According to r2SCAN+D3(BJ), MgSnO2 (P4mm, tetragonal) has a formation energy of -1.92 eV per atom. At the SevenNet-l3i5 (machine-learned potential) level, Li6CS (P-6m2, hexagonal) shows a formation energy of -0.34 eV per atom.